Calculated properties

r2SCAN+rVV10 gives hydroxylated monoclinic ZrO2(001), with 7.5 bridging OH per nm², after replacing 5.6 OH per nm² by Cl (1.07 nm² cell) a number of back bonds broken in the simulation cell of 0.
r2SCAN+rVV10 predicts that Ge(100)-(2×1):H (one H on each dimer atom) with 4.7 H per nm² replaced by F (1.28 nm² cell) has a number of back bonds broken in the simulation cell of 0.
r2SCAN+rVV10 predicts that 4H-SiC(000-1), with one H on each top C atom, after adsorbing 2.0 O per nm² (0.98 nm² cell) (remark: a rebuilt layer, which a real surface needn't reach; on the hexagonally stacked one of this polytype's two terraces) has a number of back bonds broken in the simulation cell of 3.
r2SCAN+rVV10 gives the SrO-terminated, hydroxylated and reconstructed tetragonal SrTiO₃(001) surface with two-Sr-bridging OH and lattice OH, after uptake of 0.8 HCl per nm² (1.21 nm² cell) (remark: a rebuilt layer, which a real surface needn't reach) a number of back bonds broken in the simulation cell of 1.
r2SCAN+rVV10 gives initially bare anatase TiO2(001), after adsorbing 5.5 HF per nm² (1.28 nm² cell) (remark: a rebuilt layer, which a real surface needn't reach; the starting surface has a lower form) a number of back bonds broken in the simulation cell of 5.
r2SCAN+rVV10 predicts that rearranged F-containing amorphous Al₂O₃ after replacement of 5.4 O/nm² with 2 F each (1.11 nm² cell) (remark: a rebuilt layer, which a real surface needn't reach; one patch of a glass that a learned potential made) has a number of back bonds broken in the simulation cell of 10.